First-principles data

crystal	case	functional	remark	difference of the Ge 2p binding energy from that of gaseous GeH4 (the solid's counted from the valence band maximum of Ge, and the gas's from the vacuum level) [eV]
(001)Ge/GeO₂ structure	mean line of the regular Ge atoms inside the amorphous GeO2 in a stack	r²SCAN ΔSCF on HSE06 geometries	one small model of the interface; includes this model's interface dipole	-5.12